DFT results

Q: What does HSE06 give for Ag1 Al1 Cu1 Ga1 Te4 (I-4)?
A: The V/N is 29.2 A^3/atom.

Q: What does r2SCAN+U give for O5 Sb1 V1(31-1) surface (Cc) (remark: with the NH3 split)?
A: The cation-site NH3 adsorption energy is -2.51 eV.